Calculated properties

compound & symmetry & system & theory & remark & average DOS within approximately ±0.4 eV of the Fermi level [states/eV per atom] \\
\hline
CaCuP & P63/mmc, No. 194 & Pd-on-Cu substitution (Pd_Cu), substitution level 1/8 & r²SCAN+SOC & doubtful: the average over energy may be far from the value at the Fermi level itself, and can even change the other way & 0.117 \\